Simulation summary

[DFT-PBEsol] rutile-type IrO2, neutral Vac_O, calculated in a cell of 24 atoms: density of states within about 0.4 eV of the Fermi level = 0.476 states/eV per atom
[DFT (r2SCAN)] CoNiSi4 (space group R-3m, #166): density of states within about 0.4 eV of the Fermi level = 0.186 states/eV per atom
[DFT-PBE] A15 Nb3Sn (space group Pm-3n, #223), neutral Vac_Sn, calculated in a cell of 32 atoms: density of states within about 0.4 eV of the Fermi level = 1.207 states/eV per atom
[rev-vdW-DF2] HfReS2Se2 (space group P-6m2), Br substituting for Se, under +2.4% of biaxial strain in the (0001) plane (on the ordered crystal's own axes), 1 in 8: density of states within about 0.4 eV of the Fermi level = 0.465 states/eV per atom
[vdW-DF-C09] Zn7Ag (space group P-6m2, #187): density of states within about 0.4 eV of the Fermi level = 0.178 states/eV per atom
[LAK] Pt3Hg (space group Pm-3m, #221), Au_Hg, sublattice concentration 1/8: density of states within about 0.4 eV of the Fermi level = 0.833 states/eV per atom
[DFT (LDA)] 1T-PtTe2, Bi_Te, sublattice concentration 1/18: density of states within about 0.4 eV of the Fermi level = 0.368 states/eV per atom
[PW91] Hf4C3N (space group Pm-3m, #221): density of states within about 0.4 eV of the Fermi level = 0.194 states/eV per atom
[r²SCAN+D3(BJ)] TaMoSSe3 (space group P3m1, #156), P_Se (site 2 of 3), 16.7% P doping: density of states within about 0.4 eV of the Fermi level = 0.350 states/eV per atom
[DFT (r2SCAN)] Pt4Se5Te3 (space group P3m1): density of states within about 0.4 eV of the Fermi level = 0.285 states/eV per atom
[RPBE] IrRh2Co9 (space group P-62m): density of states within about 0.4 eV of the Fermi level = 1.085 states/eV per atom, spin polarisation near the Fermi level = -35.06 %, largest spin moment on one atom = 1.844 μB
[optB88-vdW] LaIrSi3 (space group I4mm), neutral Si vacancy (5-fold site), 45-atom cell: density of states within about 0.4 eV of the Fermi level = 0.331 states/eV per atom
[DFT (r2SCAN)] Zr10Al6O (space group P-31m, #162), neutral Vac_Zr (site 2 of 3), calculated in a cell of 34 atoms: density of states within about 0.4 eV of the Fermi level = 0.858 states/eV per atom
[DFT-PBEsol] MnS2 (space group Pa-3, #205): density of states within about 0.4 eV of the Fermi level = 0.659 states/eV per atom, spin polarisation near the Fermi level = -94.87 %, largest spin moment on one atom = 1.032 μB; vs experiment: MnS2 (pyrite, Pa-3): ordered moment 5 μB (for Mn)
[DFT-PBEsol] NbMoCN (space group P3m1, #156), O_C, sublattice concentration 1/9: density of states within about 0.4 eV of the Fermi level = 0.305 states/eV per atom
[DFT (r2SCAN)] AgO (space group P42/mmc, #131), neutral H_i, calculated in a cell of 32 atoms: density of states within about 0.4 eV of the Fermi level = 0.445 states/eV per atom